Tb2HfN2S2 (Cmce), gap: HSE06, wavelength: 589, thickness: 500 / r2SCAN with independent particles and HSE06's gap, at 589 nm (remark: 4f levels left out) / refractive index at 589 nm, if that lies below the direct gap: 2.81 / birefringence at 589 nm, if that lies below the direct gap: 0.090
TaS2Cl2 (C2/m), gap: HSE06, wavelength: 589, thickness: 500 / r2SCAN+rVV10 with independent particles and HSE06's gap, at 589 nm / refractive index at 589 nm, if that lies below the direct gap: 2.50 / birefringence at 589 nm, if that lies below the direct gap: 0.258
sodium pentafluorotellurate(IV) (NaTeF5) (Cm), gap: HSE06, wavelength: 589, thickness: 500 / r2SCAN with independent particles and HSE06's gap, at 589 nm / refractive index at 589 nm, if that lies below the direct gap: 1.53 / birefringence at 589 nm, if that lies below the direct gap: 0.105
RbKBi2O6 (R3), gap: HSE06, wavelength: 589, thickness: 500 / r2SCAN with independent particles and HSE06's gap, at 589 nm / refractive index at 589 nm, if that lies below the direct gap: 2.06 / birefringence at 589 nm, if that lies below the direct gap: 0.098
Be2PoTe (P3m1), gap: HSE06, wavelength: 589, thickness: 500 / r2SCAN+rVV10 with independent particles and HSE06's gap, at 589 nm / refractive index at 589 nm, if that lies below the direct gap: 2.92 / birefringence at 589 nm, if that lies below the direct gap: 0.040
Ba5Nb2O10 (C2), gap: HSE06, wavelength: 589, thickness: 500 / r2SCAN with independent particles and HSE06's gap, at 589 nm / refractive index at 589 nm, if that lies below the direct gap: 2.11 / birefringence at 589 nm, if that lies below the direct gap: 0.011